Computed values

According to r²SCAN, Y8Si3PS4 in R-3m has an interband ε2 (3 eV) of 8.0 and an interband ε2 (5 eV) of 6.5. At the r²SCAN level, LaRu₂Al₁₀ in No. 63 shows an interband ε2 (0.5 eV) of 38, an interband ε2 (0.75 eV) of 34, an interband ε2 (1 eV) of 29, an interband ε2 (1.25 eV) of 26, an interband ε2 (1.5 eV) of 28 and an interband ε2 (2 eV) of 36. At the r²SCAN level, Sc2Pt4AlSn in Amm2 shows an interband ε2 (3 eV) of 12 and an interband ε2 (5 eV) of 12. According to r²SCAN, Sr₂Ir₂InSi in No. 99 has an interband ε2 (0.5 eV) of 3.1, an interband ε2 (0.75 eV) of 2.9, an interband ε2 (1 eV) of 11, an interband ε2 (1.25 eV) of 28, an interband ε2 (1.5 eV) of 26 and an interband ε2 (2 eV) of 14. At the r²SCAN level, MgPt6Sb in Fm-3m shows an interband ε2 (3 eV) of 18 and an interband ε2 (5 eV) of 7.2. At the r²SCAN level, LaIrInGa₄ in No. 123 shows an interband ε2 (3 eV) of 17 and an interband ε2 (5 eV) of 9.6. At the r²SCAN level, BaPdZnAl in No. 160 shows an interband ε2 (3 eV) of 4.1 and an interband ε2 (5 eV) of 4.8. According to r²SCAN, ZrNi₂ in No. 227 has an interband ε2 (0.5 eV) of 67, an interband ε2 (0.75 eV) of 57, an interband ε2 (1 eV) of 48, an interband ε2 (1.25 eV) of 58, an interband ε2 (1.5 eV) of 53 and an interband ε2 (2 eV) of 25. According to r²SCAN, Pd₄Ag₃Te in No. 139 has an interband ε2 (3 eV) of 9.7 and an interband ε2 (5 eV) of 5.5. According to r²SCAN, ZrNi₂Si₂ in No. 129 has an interband ε2 (0.5 eV) of 43, an interband ε2 (0.75 eV) of 37, an interband ε2 (1 eV) of 23, an interband ε2 (1.25 eV) of 21, an interband ε2 (1.5 eV) of 16 and an interband ε2 (2 eV) of 20. According to r²SCAN, Mg₂AgSn in No. 123 has an interband ε2 (0.5 eV) of 121, an interband ε2 (0.75 eV) of 47, an interband ε2 (1 eV) of 27, an interband ε2 (1.25 eV) of 14, an interband ε2 (1.5 eV) of 11 and an interband ε2 (2 eV) of 17. According to r²SCAN, TiP₂ in No. 129 has an interband ε2 (3 eV) of 20 and an interband ε2 (5 eV) of 14. According to r²SCAN, HfGa2 in I41/amd has an interband ε2 (0.5 eV) of 59, an interband ε2 (0.75 eV) of 42, an interband ε2 (1 eV) of 35, an interband ε2 (1.25 eV) of 28, an interband ε2 (1.5 eV) of 28 and an interband ε2 (2 eV) of 24. According to r²SCAN, Mg₃Rh₃Si₈ in No. 216 has an interband ε2 (0.5 eV) of 40, an interband ε2 (0.75 eV) of 13, an interband ε2 (1 eV) of 16, an interband ε2 (1.25 eV) of 22, an interband ε2 (1.5 eV) of 29 and an interband ε2 (2 eV) of 20. At the r²SCAN level, SrRh2Al3 in Cmcm shows an interband ε2 (3 eV) of 6.2 and an interband ε2 (5 eV) of 6.4. According to r²SCAN, Ti₃Cu₃Ga₂ in No. 47 has an interband ε2 (3 eV) of 11 and an interband ε2 (5 eV) of 11. At the r²SCAN level, NbRhAs in No. 62 shows an interband ε2 (0.5 eV) of 47, an interband ε2 (0.75 eV) of 31, an interband ε2 (1 eV) of 26, an interband ε2 (1.25 eV) of 26, an interband ε2 (1.5 eV) of 27 and an interband ε2 (2 eV) of 26. According to r²SCAN, Ta6Al7 in R-3m has an interband ε2 (0.5 eV) of 76, an interband ε2 (0.75 eV) of 45, an interband ε2 (1 eV) of 33, an interband ε2 (1.25 eV) of 25, an interband ε2 (1.5 eV) of 26 and an interband ε2 (2 eV) of 25. At the r²SCAN level, Ca₂Rh₃AlSi₄ in No. 115 shows an interband ε2 (0.5 eV) of 94, an interband ε2 (0.75 eV) of 53, an interband ε2 (1 eV) of 40, an interband ε2 (1.25 eV) of 25, an interband ε2 (1.5 eV) of 17 and an interband ε2 (2 eV) of 9.0. According to r²SCAN, Y2PtGe in P21/m has an interband ε2 (3 eV) of 8.4 and an interband ε2 (5 eV) of 9.8. At the r²SCAN level, Zr2Ir5Sn in Pbam shows an interband ε2 (3 eV) of 27 and an interband ε2 (5 eV) of 12. According to r²SCAN, LaIrPdSn₂ in No. 11 has an interband ε2 (3 eV) of 8.6 and an interband ε2 (5 eV) of 7.8. According to r²SCAN, Sc₃Al₅ in No. 63 has an interband ε2 (0.5 eV) of 84, an interband ε2 (0.75 eV) of 51, an interband ε2 (1 eV) of 34, an interband ε2 (1.25 eV) of 23, an interband ε2 (1.5 eV) of 20 and an interband ε2 (2 eV) of 18. According to r²SCAN, RuPtGa2 in P4/mmm has an interband ε2 (0.5 eV) of 18, an interband ε2 (0.75 eV) of 18, an interband ε2 (1 eV) of 21, an interband ε2 (1.25 eV) of 20, an interband ε2 (1.5 eV) of 17 and an interband ε2 (2 eV) of 20.